DFT results

Calculations on SrCsCl3 [Cm, #8] (uniaxially strained by +1.5% along [100]) with GGA-PBEsol (remark: doubtful) yield a shortest distance from Cs to its first shell of neighbours of 3.643 Å and a longest distance from Cs to its first shell of neighbours of 4.373 Å.